Calculated properties

MnFe3Se4 (P-42m), Te substituting for Se, 1 in 16 | GAM (remark: doubtful: it includes the strain energy of another functional's geometry) | substitutional energy: 0.47 eV
intermetallic CaCu<sub>2</sub>Pd<sub>2</sub>Zn<sub>2</sub> (Imm2) | N12 | DOS within ~0.4 eV of E<sub>F</sub>: 0.287 states/eV per atom | energy of mixing ΔE<sub>mix</sub> (reference states: CaCu<sub>4</sub>Zn<sub>2</sub> and CaPd<sub>4</sub>Zn<sub>2</sub>, both in space group I4/mmm): -52.56 meV/atom
gadolinium telluride Gd<sub>2</sub>Te<sub>3</sub> (Pnma), (100) slab, 17.9-Å-thick slab | hybrid DFT (HSE06) | net magnetization: 2.80 μ_B/atom
Hf3Pt2Se10 (C2/m), I substituting for Se (site 5 of 5), 10% I | r2SCAN+rVV10 | computed largest eigenvalue gap in the neighborhood of the Fermi level: 0.329 eV | computed highest occupied to lowest unoccupied eigenvalue gap: 0.000 eV